DFT results

intermetallic FeNi$_{2}$, (001) surface slab, ~9 Å thick, outermost Fe replaced by Co
functional: GGA-PBEsol
magnetization M: 1.22 μB/atom

intermetallic Ni$_{6}$AlCu in C2/m
functional: r²SCAN
magnetization M: 0.37 μB/atom

silver chromium telluride AgCrTe$_{2}$ in R-3m, (11-20) facet, 7.9 Å thick layer
functional: GGA-PBEsol
magnetization M: 0.75 μB/atom

CoPd in P-6m2, (11-20) surface, 6.6 Å film
functional: HSE12s
magnetization M: 1.28 μB/atom

NiCuTe, (001) film, about 12 Å thick (on the ordered crystal's own axes), with Mn for the outermost Cu
functional: DFT-LDA
magnetization M: 0.71 μB/atom

Fe4Co3PtNi2 in Amm2, (010) surface, 7.2 Å film
functional: HSE
magnetization M: 2.03 μB/atom

intermetallic Pt$_{8}$Ni (001) in I4/mmm, 7.7 Å thick layer
functional: r²SCAN
magnetization M: 0.28 μB/atom

La2FePdO6 in R-3, (11-20) surface, 8.5 Å film
functional: HISS
remark: not the ground state
magnetization M: 0.40 μB/atom

CoTeBr in Pmmn
functional: r²SCAN+rVV10
magnetization M: 0.04 μB/atom

intermetallic Fe$_{5}$PtPd$_{4}$ in P4/mmm
functional: HSE
magnetization M: 1.81 μB/atom

CoRu3Ag6Cu6 in Pm
functional: r²SCAN
magnetization M: 0.34 μB/atom

Ni3Ag5 in Cmmm
functional: r²SCAN
magnetization M: 0.14 μB/atom

sodium thallium chromium chloride NaTl$_{2}$CrCl$_{6}$ in P-3m1, (11-20) facet, 13.8 Å thick layer
functional: r²SCAN
magnetization M: 0.30 μB/atom

intermetallic Ni$_{5}$Cu (110) in P4/mmm, 3.5 Å thick layer
functional: HSE12s
remark: doubtful: the cells may be in different spin or electronic states, so their differences needn't come from the stated change
magnetization M: 0.84 μB/atom

vanadium selenide VSe$_{2}$ in Cmce
functional: DFT-LDA
magnetization M: 0.28 μB/atom

intermetallic UCoAl (10-10) in P-62m, 5.6 Å thick layer
functional: r²SCAN
remark: doubtful
magnetization M: 0.69 μB/atom